DFT results

compound & space group & case & method & surface formation energy [J/m2] \\
\hline
ThOsB$_{4}$(131) surface & Cmmm & - & r²SCAN+rVV10 & 2.44 \\
α-thorium dicarbide(111) surface & C2/c & - & r²SCAN+rVV10 & 1.34 \\
AcCu$_{2}$Zn$_{9}$(310) surface & I4$_{1}$/amd & - & r²SCAN & 1.31 \\
Lu$_{7}$Y$_{8}$RuO$_{16}$(O$_{2}$)$_{8}$(010) surface & Cm & - & r²SCAN & 1.39 \\
NaCl-type tin selenide(100) surface & - & - & r²SCAN+rVV10 & 0.34 \\
HfNi$_{2}$Si$_{2}$(103) surface & I4/mmm & spin-paired calculation & r²SCAN & 1.79 \\
BiMnO(AsO$_{4}$) & P-1 & (11-1)-oriented surface & r²SCAN+U & 0.59 \\
Zr$_{5}$Ge$_{3}$(11-22) surface & P6$_{3}$/mcm & - & r²SCAN & 1.81 \\